DFT results

TiPdZn6 [P4/mmm] / DFT (r2SCAN) / resistivity–mean free path product along the worst axis: 29.5 ×10⁻¹⁶ Ω m²